DFT results

Compound; System; Method; Remark; Result
H_i defect in amorphous In-Ga-Zn oxide, cation ratio In:Ga:Zn = 3:1:1; -; HISS; "a learned potential made the glass; leaves out levels buried in the valence band"; inter-site standard deviation of the occupied Kohn-Sham eigenvalue of H, charge -1 0.20 eV
CO-precovered Rh(111) (6.0 CO per nm²) with adsorbed HCO; 1.01 nm² surface supercell; rev-vdW-DF2; "this method missed its lab check on clean surfaces; an adsorbed state may be short-lived"; shift in adsorption energy vs. the clean surface (positive if weaker) -0.01 eV
fragmentation of PdI into palladium and iodine atoms in the vapor phase; -; CCSD(T)//ωB97X-D3(BJ); "not checked against measurements; includes a large, rough spin-orbit shift"; 0 K bond dissociation energy 2.04 eV
TS1 structure for attack of HF on Si(OH)2F-OSi(OH)3 (a molecular model of SiO2) leading to Si–O cleavage in water; "3 further explicit waters, etchant at 1 mol/L, associative path; at this point: Si-F forms"; ωB97M-V/SMD//B3LYP-D4; -; "bond order (Wiberg) of the Si–O linkage to the departing fragment 0.70; charge of the central Si in Knizia's intrinsic atomic orbital scheme 1.98 e; intrinsic atomic orbital (IAO) charge of the departing oxygen -1.02 e; Wiberg bond order of the Si–F bond being formed 0.19"
amorphous Ga-Zn-O with Ga:Zn = 1:5; "O atom (bonded to 4 Zn; 3.89 Å from the defect) at an O vacancy (charge 0; the missing O was bonded to 4 Zn; nearest metals Zn at 1.5 Å, Zn at 1.6 Å, Zn at 2.3 Å, Zn at 2.4 Å and Zn at 3.6 Å)"; LAK on r2SCAN geometries; "such values missed their lab check; a learned potential made the glass"; ¹⁷O C_Q 1.78 MHz
surface reaction Ta(N(CH3)2)(ads) → Ta(ads) + N(CH3)2(ads) on TaSi2(10-12) (Si termination); -; harmonic transition-state theory on optB88-vdW//rev-vdW-DF2; "the same calculation in rev-vdW-DF2 missed its lab check on barriers; the surface itself rearranges"; "log10 k_fwd (s⁻¹) at 200 °C -1.3; log10 k_fwd (s⁻¹) at 300 °C 1.0; log10 k_fwd (s⁻¹) at 400 °C 2.5; 300 °C reverse rate constant per site at unit coverages, log10(k/s⁻¹) 9.0"
H-covered Ru(0001) (θ = 1 ML, fcc sites); "C atom (in CH3O; bonded to 3 H and O) of reacted HCHO (turned into CH3O (with H from the slab, on Ru)), θ = 0.99 nm⁻²"; r2SCAN+rVV10; other products may be lower; "bond length d(C-H) 1.09 Å; bond length d(C-O) 1.42 Å; z − z(top heavy atom of the adsorbate-free surface) 2.9 Å"
Si0.5Ge0.5(100)-(2×1) with one Cl per dimer atom; "etch step (*Si)SiCl3 + Cl(g) → *Si• + SiCl4(g) (Cl• breaking the last Si-Si back bond; once the site has reacted with 2 Cl2), surface unit cell of 1.22 nm²"; r2SCAN+rVV10; "this method missed its lab check on barriers; includes the strain of a crowded layer; one random arrangement of the alloy; semilocal DFT tends to lower or remove radicals' barriers; without the halogen atom's spin-orbit coupling"; transition state energy with respect to the separated reactants 0.07 eV
isolated neutral Ni–Ag diatomic system; lowest state found, referenced to the free atoms; scalar-relativistic Hartree-Fock; not checked against measurements; "interaction energy ΔE_int at 0.7 Å 591.5 eV; interaction energy ΔE_int at 0.8 Å 352.2 eV; interaction energy ΔE_int at 0.9 Å 220.9 eV; interaction energy ΔE_int at 1 Å 142.3 eV; interaction energy ΔE_int at 1.1 Å 92.57 eV; interaction energy ΔE_int at 1.2 Å 60.79 eV"
zincblende silicon carbide; substitutional Ta on the Si site, +1 charge state, 1 × 10²⁰ defects per cm³, excluding phonon scattering by free carriers; HSE06 (partly with r2SCAN force constants) + T-matrix and Boltzmann transport; "the same calculation in r2SCAN missed its lab check on dopants that give free carriers; the defect's scattering is probably a little low; from a small supercell, whose images affect the defect strongly"; "⟨τph-def⁻¹⟩ at 2 THz 3.7 ns⁻¹; ⟨τph-def⁻¹⟩ at 3 THz 62 ns⁻¹; ⟨τph-def⁻¹⟩ at 4 THz 890 ns⁻¹; ⟨τph-def⁻¹⟩ at 6 THz 120 ns⁻¹; ⟨τph-def⁻¹⟩ at 8 THz 87 ns⁻¹; ⟨τph-def⁻¹⟩ at 12 THz 72 ns⁻¹"
gaseous GeCl2(NEt2); name: dichloro(diethylamido)germanium; ωB97M-V//ωB97X-D3(BJ); not checked against measurements; "vertical electron affinity EA_v 2.13 eV; EA (adiabatic) 3.08 eV; vertical electron detachment energy of the anion 3.79 eV"
dissociative electron capture by gaseous C2HF to give C2F + H⁻; parent molecule: fluoroacetylene; PBE0-D3(BJ)//ωB97X-D3(BJ); not checked against measurements; 0 K thermochemical threshold energy 5.02 eV